Computed values

When ordered PdGe₀.₅Si₀.₅ (P2₁) is calculated with RPBE, the calculated band gap is 0.00 eV.

We ran PET-OMat-S (machine-learned potential) on a neutral Mo vacancy (site 2 of 4) in Mo4SSe7 (P3m1) (36-atom cell, from the pure elements) (remark: doubtful: it includes the strain energy of another functional's geometry) and found that its E_f is 4.64 eV.